Task: estimate the HSE06 hybrid DFT result for S substituting for Cl in a sheet of V2Cl3Br3 (8.33% S) (remark: doubtful: the cells may differ in a second way, such as a distortion that only some of them made, so their differences needn't come from the stated change).
Answer: ionisation energy 7.65 eV

Task: estimate the DFT (PBEsol) result for neutral Al_Cu in WMoCuAl5 (P4/mmm) (32-atom host supercell).
Answer: average nearest-neighbor outward relaxation at the defect site 0.019 angstrom and maximum host-atom displacement 0.069 angstrom